Relaxed structures from a DFT study of Hf(NH)Cl2 adsorbed on Hf/N-terminated HfN(100)

They can include metastable forms and reference structures, such as a clean host or a free molecule. Learned potentials proposed many of the starting structures, and made any amorphous part.

A slab (Cl2HHf41N41, net moment 0.8 μB), relaxed in rev-vdW-DF2 with the first 40 atoms held:
85
Lattice="10.1277 0 0 0 10.1277 0 0 0 25" pbc="T T F"
N 0.01 0 6
Hf 5.074 0 6
N 3.048 1.013 6
Hf 8.112 1.013 6
Hf 1.023 2.026 6
N 6.087 2.026 6
Hf 4.061 3.038 6
N 9.125 3.038 6
N 2.035 4.051 6
Hf 7.099 4.051 6
Hf 0.01 5.064 6
N 5.074 5.064 6
Hf 3.048 6.077 6
N 8.112 6.077 6
N 1.023 7.089 6
Hf 6.087 7.089 6
N 4.061 8.102 6
Hf 9.125 8.102 6
Hf 2.035 9.115 6
N 7.099 9.115 6
Hf 0.01 0 8.265
N 5.074 0 8.265
Hf 3.048 1.013 8.265
N 8.112 1.013 8.265
N 1.023 2.026 8.265
Hf 6.087 2.026 8.265
N 4.061 3.038 8.265
Hf 9.125 3.038 8.265
Hf 2.035 4.051 8.265
N 7.099 4.051 8.265
N 0.01 5.064 8.265
Hf 5.074 5.064 8.265
N 3.048 6.077 8.265
Hf 8.112 6.077 8.265
Hf 1.023 7.089 8.265
N 6.087 7.089 8.265
Hf 4.061 8.102 8.265
N 9.125 8.102 8.265
N 2.035 9.115 8.265
Hf 7.099 9.115 8.265
Hf 5.104 0.014 10.515
Hf 0.991 2.015 10.523
Hf 4.08 3.024 10.525
Hf 7.103 4.014 10.524
Hf 10.123 5.046 10.519
Hf 3.05 6.076 10.508
Hf 6.096 7.097 10.519
Hf 9.114 8.132 10.52
Hf 2.017 9.129 10.523
N 0.004 0.004 10.561
N 3.046 1.013 10.56
N 6.082 2.023 10.576
N 9.123 3.04 10.552
N 2.037 4.046 10.559
N 5.078 5.061 10.562
N 8.112 6.073 10.563
N 1.017 7.084 10.557
N 4.059 8.11 10.561
N 7.102 9.123 10.57
Hf 8.11 1.023 10.663
Hf 3.037 1.006 12.697
Hf 2.049 4.053 12.698
Hf 5.07 5.084 12.704
Hf 8.112 6.075 12.7
Hf 1.022 7.08 12.698
Hf 4.043 8.097 12.701
N 1.039 2.03 12.797
N 4.036 3.048 12.842
Hf 9.168 3.102 12.81
N 7.089 4.072 12.784
N 0.024 5.096 12.805
N 3.043 6.074 12.838
N 6.076 7.073 12.845
N 9.131 8.078 12.793
Hf 7.069 9.038 12.798
N 2.063 9.098 12.818
Hf 0.067 10.085 12.818
N 5.045 10.105 12.763
N 8.108 1.027 12.902
Hf 6.008 2.054 12.934
Hf 8.025 1.035 14.982
N 6.213 1.794 15.069
Cl 9.305 3.191 15.422
Cl 0.092 9.921 15.472
H 5.468 2.065 15.713

A slab (Cl2HHf41N41), relaxed in rev-vdW-DF2 with the first 40 atoms held:
85
Lattice="10.1277 0 0 0 10.1277 0 0 0 25" pbc="T T F"
N 0.01 0 6
Hf 5.074 0 6
N 3.048 1.013 6
Hf 8.112 1.013 6
Hf 1.023 2.026 6
N 6.087 2.026 6
Hf 4.061 3.038 6
N 9.125 3.038 6
N 2.035 4.051 6
Hf 7.099 4.051 6
Hf 0.01 5.064 6
N 5.074 5.064 6
Hf 3.048 6.077 6
N 8.112 6.077 6
N 1.023 7.089 6
Hf 6.087 7.089 6
N 4.061 8.102 6
Hf 9.125 8.102 6
Hf 2.035 9.115 6
N 7.099 9.115 6
Hf 0.01 0 8.265
N 5.074 0 8.265
Hf 3.048 1.013 8.265
N 8.112 1.013 8.265
N 1.023 2.026 8.265
Hf 6.087 2.026 8.265
N 4.061 3.038 8.265
Hf 9.125 3.038 8.265
Hf 2.035 4.051 8.265
N 7.099 4.051 8.265
N 0.01 5.064 8.265
Hf 5.074 5.064 8.265
N 3.048 6.077 8.265
Hf 8.112 6.077 8.265
Hf 1.023 7.089 8.265
N 6.087 7.089 8.265
Hf 4.061 8.102 8.265
N 9.125 8.102 8.265
N 2.035 9.115 8.265
Hf 7.099 9.115 8.265
Hf 5.057 0.007 10.52
Hf 8.137 1.022 10.517
Hf 4.026 3.029 10.519
Hf 7.113 4.039 10.523
Hf 0.02 5.031 10.52
Hf 3.033 6.054 10.514
Hf 6.086 7.088 10.513
Hf 9.131 8.106 10.514
Hf 2.032 9.138 10.519
N 0.017 0.009 10.581
N 3.047 1.014 10.56
N 6.079 2.023 10.56
N 9.127 3.035 10.562
N 2.037 4.061 10.56
N 5.073 5.057 10.56
N 8.118 6.072 10.56
N 1.023 7.086 10.564
N 4.057 8.093 10.556
N 7.098 9.121 10.56
Hf 1.031 2.039 10.675
Hf 6.086 2.019 12.694
Hf 5.091 5.065 12.698
Hf 8.108 6.089 12.7
Hf 1.018 7.092 12.703
Hf 4.064 8.087 12.695
Hf 7.087 9.107 12.707
Hf 3.099 0.952 12.806
N 8.091 0.992 12.796
N 4.085 3.034 12.78
Hf 9.047 3.043 12.807
N 7.069 4.059 12.817
N 10.117 5.079 12.78
N 3.059 6.093 12.813
N 6.083 7.085 12.845
N 9.117 8.085 12.843
N 2.038 9.083 12.8
N 5.1 10.109 12.817
Hf 10.106 10.062 12.779
N 1.03 2.04 12.915
Hf 2.06 4.101 12.927
Hf 1.048 2.076 15.024
N 1.932 3.849 14.998
Cl 3.059 0.711 15.506
Cl 8.876 2.856 15.509
H 2.188 4.407 15.816

A slab (Cl2HHf41N41), relaxed in rev-vdW-DF2 with the first 40 atoms held:
85
Lattice="10.1277 0 0 0 10.1277 0 0 0 25" pbc="T T F"
N 0.01 0 6
Hf 5.074 0 6
N 3.048 1.013 6
Hf 8.112 1.013 6
Hf 1.023 2.026 6
N 6.087 2.026 6
Hf 4.061 3.038 6
N 9.125 3.038 6
N 2.035 4.051 6
Hf 7.099 4.051 6
Hf 0.01 5.064 6
N 5.074 5.064 6
Hf 3.048 6.077 6
N 8.112 6.077 6
N 1.023 7.089 6
Hf 6.087 7.089 6
N 4.061 8.102 6
Hf 9.125 8.102 6
Hf 2.035 9.115 6
N 7.099 9.115 6
Hf 0.01 0 8.265
N 5.074 0 8.265
Hf 3.048 1.013 8.265
N 8.112 1.013 8.265
N 1.023 2.026 8.265
Hf 6.087 2.026 8.265
N 4.061 3.038 8.265
Hf 9.125 3.038 8.265
Hf 2.035 4.051 8.265
N 7.099 4.051 8.265
N 0.01 5.064 8.265
Hf 5.074 5.064 8.265
N 3.048 6.077 8.265
Hf 8.112 6.077 8.265
Hf 1.023 7.089 8.265
N 6.087 7.089 8.265
Hf 4.061 8.102 8.265
N 9.125 8.102 8.265
N 2.035 9.115 8.265
Hf 7.099 9.115 8.265
Hf 8.111 1.01 10.52
Hf 1.021 2.031 10.512
Hf 4.056 3.069 10.514
Hf 7.07 4.064 10.518
Hf 0.019 5.065 10.513
Hf 6.056 7.075 10.52
Hf 9.125 8.097 10.523
Hf 2.04 9.089 10.517
Hf 5.063 10.113 10.518
N 3.045 1.016 10.563
N 6.078 2.023 10.557
N 9.114 3.043 10.556
N 2.038 4.06 10.585
N 5.081 5.059 10.565
N 8.103 6.075 10.561
N 1.03 7.078 10.59
N 4.059 8.105 10.56
N 7.093 9.107 10.556
N 0.014 10.124 10.557
Hf 3.069 6.073 10.651
Hf -0.001 0.006 12.707
Hf 3.038 1.012 12.697
Hf 6.086 2.009 12.695
Hf 9.106 3.028 12.7
Hf 8.108 6.074 12.703
Hf 7.108 9.118 12.7
N 5.076 0.023 12.801
N 1.01 2.016 12.85
N 4.053 3 12.765
Hf 1.977 4.012 12.781
N 7.107 4.035 12.818
N 10.094 5.05 12.798
Hf 0.96 7.093 12.78
N 6.093 7.097 12.788
Hf 4.054 8.156 12.807
N 2.011 9.13 12.793
N 8.103 1.01 12.853
N 3.077 6.083 12.889
N 9.107 8.098 12.857
Hf 5.097 5.032 12.952
N 4.804 5.052 15.024
Hf 3.049 5.98 15.117
Cl 3.944 8.299 15.415
H 5.316 4.679 15.826
Cl 1.713 5.25 16.93

A slab (Cl2HHf41N41), relaxed in rev-vdW-DF2 with the first 40 atoms held:
85
Lattice="10.1277 0 0 0 10.1277 0 0 0 25" pbc="T T F"
N 0.01 0 6
Hf 5.074 0 6
N 3.048 1.013 6
Hf 8.112 1.013 6
Hf 1.023 2.026 6
N 6.087 2.026 6
Hf 4.061 3.038 6
N 9.125 3.038 6
N 2.035 4.051 6
Hf 7.099 4.051 6
Hf 0.01 5.064 6
N 5.074 5.064 6
Hf 3.048 6.077 6
N 8.112 6.077 6
N 1.023 7.089 6
Hf 6.087 7.089 6
N 4.061 8.102 6
Hf 9.125 8.102 6
Hf 2.035 9.115 6
N 7.099 9.115 6
Hf 0.01 0 8.265
N 5.074 0 8.265
Hf 3.048 1.013 8.265
N 8.112 1.013 8.265
N 1.023 2.026 8.265
Hf 6.087 2.026 8.265
N 4.061 3.038 8.265
Hf 9.125 3.038 8.265
Hf 2.035 4.051 8.265
N 7.099 4.051 8.265
N 0.01 5.064 8.265
Hf 5.074 5.064 8.265
N 3.048 6.077 8.265
Hf 8.112 6.077 8.265
Hf 1.023 7.089 8.265
N 6.087 7.089 8.265
Hf 4.061 8.102 8.265
N 9.125 8.102 8.265
N 2.035 9.115 8.265
Hf 7.099 9.115 8.265
N 0.008 0 10.549
Hf 5.076 0.004 10.521
Hf 8.119 1.038 10.517
Hf 1.01 2.04 10.531
Hf 4.08 3.062 10.513
Hf 10.114 5.059 10.531
Hf 3.078 6.064 10.526
Hf 6.093 7.056 10.521
Hf 9.12 8.093 10.518
Hf 2.035 9.116 10.515
N 3.047 1.024 10.556
N 6.091 2.033 10.566
N 9.122 3.047 10.566
N 2.038 4.055 10.557
Hf 7.103 4.077 10.614
N 5.076 5.064 10.582
N 8.109 6.074 10.559
N 1.034 7.085 10.562
N 4.066 8.1 10.555
N 7.101 9.117 10.563
Hf 0.016 -0.001 12.699
Hf 3.041 1.008 12.697
Hf 6.066 1.987 12.713
Hf 2.031 4.051 12.701
Hf 1.042 7.103 12.709
Hf 4.068 8.121 12.702
Hf 7.1 9.132 12.703
N 8.112 1.006 12.79
N 1.045 2.024 12.831
N 4.048 3.026 12.776
Hf 9.159 3.018 12.813
N 0.048 5.078 12.811
N 3.048 6.087 12.835
Hf 8.162 6.164 12.801
N 6.074 7.132 12.762
N 2.038 9.121 12.844
N 5.074 0.002 12.851
N 7.108 4.041 12.928
N 9.137 8.131 12.853
Hf 5.05 5.068 12.987
N 5.304 4.833 15.05
Hf 7.285 4.603 15.18
Cl 8.967 2.724 15.428
H 4.643 4.997 15.813
Cl 7.978 6 16.956

A slab (Cl2HHf41N41), relaxed in rev-vdW-DF2 with the first 40 atoms held:
85
Lattice="10.1277 0 0 0 10.1277 0 0 0 25" pbc="T T F"
N 0.01 0 6
Hf 5.074 0 6
N 3.048 1.013 6
Hf 8.112 1.013 6
Hf 1.023 2.026 6
N 6.087 2.026 6
Hf 4.061 3.038 6
N 9.125 3.038 6
N 2.035 4.051 6
Hf 7.099 4.051 6
Hf 0.01 5.064 6
N 5.074 5.064 6
Hf 3.048 6.077 6
N 8.112 6.077 6
N 1.023 7.089 6
Hf 6.087 7.089 6
N 4.061 8.102 6
Hf 9.125 8.102 6
Hf 2.035 9.115 6
N 7.099 9.115 6
Hf 0.01 0 8.265
N 5.074 0 8.265
Hf 3.048 1.013 8.265
N 8.112 1.013 8.265
N 1.023 2.026 8.265
Hf 6.087 2.026 8.265
N 4.061 3.038 8.265
Hf 9.125 3.038 8.265
Hf 2.035 4.051 8.265
N 7.099 4.051 8.265
N 0.01 5.064 8.265
Hf 5.074 5.064 8.265
N 3.048 6.077 8.265
Hf 8.112 6.077 8.265
Hf 1.023 7.089 8.265
N 6.087 7.089 8.265
Hf 4.061 8.102 8.265
N 9.125 8.102 8.265
N 2.035 9.115 8.265
Hf 7.099 9.115 8.265
Hf 5.063 0.029 10.519
Hf 8.093 1.025 10.523
Hf 1.053 2.039 10.515
Hf 7.067 4.039 10.522
Hf 0.029 5.049 10.525
Hf 3.052 6.04 10.524
Hf 6.072 7.071 10.517
Hf 9.127 8.1 10.507
Hf 2.045 9.124 10.518
N 0.007 0.008 10.564
N 3.051 1.021 10.577
N 6.079 2.028 10.563
N 9.121 3.038 10.56
N 2.03 4.047 10.578
N 5.071 5.066 10.553
N 8.114 6.071 10.557
N 1.027 7.086 10.561
N 4.061 8.098 10.564
N 7.095 9.108 10.556
Hf 4.057 3.045 10.664
Hf 9.111 3.029 12.698
Hf 8.123 6.077 12.696
Hf 1.018 7.108 12.703
Hf 4.06 8.099 12.703
Hf 7.097 9.104 12.697
Hf 10.119 10.121 12.705
Hf 3.015 0.928 12.81
N 8.138 0.994 12.817
N 0.99 2.001 12.759
Hf 6.14 1.977 12.822
N 7.113 4.053 12.795
Hf 5.118 5.125 12.808
N 10.111 5.071 12.843
N 3.036 6.093 12.785
N 6.098 7.117 12.803
N 9.12 8.098 12.836
N 2.023 9.094 12.847
N 5.08 10.098 12.789
N 4.058 3.06 12.905
Hf 1.954 4.076 12.935
Hf 3.947 3.008 14.985
N 2.149 3.8 15.071
Cl 5.245 5.18 15.402
Cl 6.168 1.812 15.475
H 1.417 4.103 15.716
